| Formula | Space group | Case | Method | Remark | Calculated band gap [eV] |
|---|---|---|---|---|---|
| CsTaOCl4 | C2 | - | B3PW91 | - | 4.7 |
| Ga4BAs5 | R3m | - | r²SCAN-L | doubtful: the gap is so narrow that the bands may be crossed or inverted | 0.1 |
| BeGeK2Te4 | I-4 | +1% biaxial strain parallel to (001) | SOGGA11 | - | 1.2 |
| Al3Pt2TiW2 | P4mm | - | PBEsol | - | 0.0 |
| MgZnSe2 | P-4m2 | +2.25% biaxial strain in the (001) plane, other dimensions held | mBEEF | - | 2.4 |
| In3PS3 | Cm | - | r2SCAN | - | 1.0 |
| ScInSe2 | R-3m | - | HSE06 | - | 0.5 |
| AlMnNb | P6_3/mmc | constrained to the TiNbAl lattice | HSEsol | - | 0.0 |